- bare Cu(111) slab, surface Cu atom (bonded to 9 Cu, and to P of the adsorbate; 0.1 Å above the adsorbate-free surface's top heavy atom) beside intact adsorbed PF3, adsorption density 1.14 nm⁻²: PBEsol ΔSCF on r²SCAN+rVV10 geometries (remark: its lab check passed, but had no case like this) core-level Cu 2p3/2 binding energy (from the Fermi level, calibrated to one measured line) 933.43 eV, core-level Cu 2p3/2 binding-energy shift (relative to the substrate's own line) 0.62 eV